First-principles data

ordered W0.5Mo0.5Si2 (C2/m), -3% uniaxial strain along [001] by PET-MAD-S 1.6 (machine-learned potential) => strain energy per atom 12.54 meV/atom, uniaxial stress σ (positive in tension) -10.57 GPa
SnSSe (P2_1/m), -1.6% biaxial strain in the (100) plane by PBE+D3(BJ) => strain energy per atom 5.251 meV/atom, mean in-plane stress σ∥ (positive = tensile) -2.250 GPa
ScTiN2 (Pmmn), +2% uniaxial strain along [010], other dimensions held by PET-MAD-S 1.6 (machine-learned potential) => strain energy per atom 5.828 meV/atom, uniaxial stress σ (positive in tension) 8.827 GPa
Sn5SbAs6 (Cm), +0.5% biaxial strain in the (100) plane by PET-OMAD-S (machine-learned potential) => strain energy per atom 0.256 meV/atom, mean in-plane stress σ∥ (positive = tensile) 0.328 GPa
MnRuAs (P-62m), -2% biaxial strain in the (0001) plane by GGA-PBE (remark: doubtful) => strain energy per atom 10.85 meV/atom
ZnSiS3 (Cc), +3% uniaxial strain along [001] by SevenNet-l3i5 (machine-learned potential) => strain energy per atom 3.909 meV/atom, uniaxial stress σ (positive in tension) 1.960 GPa
antimony oxysulfide (Sb2OS2), 2D slab, +4.8% uniaxial strain in its plane, at right angles to a shortest lattice vector, other dimensions held by GGA-PBEsol => strain energy per atom 6.915 meV/atom, uniaxial membrane stress (negative in compression) 1.050 N/m
ordered GeS0.5Se0.5, 2D slab, +4.8% biaxial strain in its plane by PET-MAD-S 1.6 (machine-learned potential) (remark: doubtful: it relaxed to a cell whose proportions differ from the given one's by over 8%) => strain energy per atom 22.71 meV/atom, mean in-plane 2D stress (positive = tensile) 1.548 N/m
rock-salt lead telluride (Fm-3m), -1.2% uniaxial strain along [001] by GGA-PBEsol => strain energy per atom 2.041 meV/atom, uniaxial stress σ (positive in tension) -1.645 GPa
Ta3VO10 (Pm), +3% biaxial strain in the (001) plane, other dimensions held by PET-MAD-S 1.6 (machine-learned potential) => strain energy per atom 24.00 meV/atom, mean in-plane stress σ∥ (positive = tensile) 8.624 GPa
silica (SiO2) (Ima2), +2.25% biaxial strain in the (100) plane by MACE-MPA-0 (machine-learned potential) => strain energy per atom 1.767 meV/atom, mean in-plane stress σ∥ (positive = tensile) 0.735 GPa
ordered BaHf0.5Zr0.25Ti0.25O3 (I4mm), -1% uniaxial strain along [100] by GGA-PBE => strain energy per atom 1.229 meV/atom, uniaxial stress σ (positive in tension) -2.607 GPa
ordered Mg0.25Cd0.5Zn0.25S (P3m1), -2.4% uniaxial strain along [11-20] by PET-MAD-S 1.6 (machine-learned potential) => strain energy per atom 2.512 meV/atom, uniaxial stress σ (positive in tension) -1.421 GPa
CuGaPCl (R3m), +3% uniaxial strain along [0001] by GGA-PBEsol => strain energy per atom 4.835 meV/atom, uniaxial stress σ (positive in tension) 2.687 GPa
Ba2TiSnO6 (P4/mmm), -1% biaxial strain in the (100) plane by GGA-PBEsol => strain energy per atom 2.922 meV/atom, mean in-plane stress σ∥ (positive = tensile) -3.576 GPa
Ta4Nb3C7 (R3m), -1% biaxial strain in the (0001) plane by PET-OMat-S (machine-learned potential) => strain energy per atom 3.604 meV/atom, mean in-plane stress σ∥ (positive = tensile) -5.174 GPa